We ran r²SCAN on Cd-doped AlAs (F-43m, 6.25% of Al sites substituted, 1.4×10²¹ cm⁻³) (ordered doping, neutral -43m-symmetry centers, lattice parameters constrained to those of the undoped r2SCAN crystal) (remark: not checked against measurements) and found that its average distance from Cd to its nearest neighbors is 2.594 Å, its shift of Cd away from its nominal lattice site is 0.00 Å and its mean nearest-neighbour distance at the substitution site in the pristine host is 2.459 Å.

We ran r²SCAN on Cd-doped SiGe (F-43m, 6.25% of Si sites substituted, 1.5×10²¹ cm⁻³) (chemically ordered alloy, ordered neutral dopants, lattice constants fixed at pristine r2SCAN values, dopant site symmetry -43m) (remark: not checked against measurements) and found that its average distance from Cd to its nearest neighbors is 2.545 Å, its shift of Cd away from its nominal lattice site is 0.00 Å and its mean nearest-neighbour distance at the substitution site in the pristine host is 2.402 Å.